Computed values

Q: What does DFT-PBEsol give for ordered GaSb0.5As0.5 (space group #156)?
A: The ρ is 5.446 g/cm3, the mean distance to the closest neighbouring atom is 2.508 angstrom, the lattice parameter a is 4.155 angstrom, the unit-cell parameter c is 6.854 angstrom and the avg. NN distance at the Sb site (4 neighbors) is 2.606 angstrom.